At the r2SCAN+SOC level, tetragonal TaV7 [I4/mmm, #139] shows a N(E) within ~0.2 eV of E_F of 1.664 states/eV per atom.